Calculated properties

At the binary-encounter-Bethe (BEB) theory on Hartree-Fock orbitals with an ωB97M-V threshold level, gaseous Ni(O)H (name: hydridooxonickel) (remark: not checked against measurements; Hartree-Fock's electronic state may differ from DFT's; a ground state's spin is unsure) shows a peak electron-impact TICS of 4.61 Å² and a peak position of the electron-impact ionization cross section of 96 eV.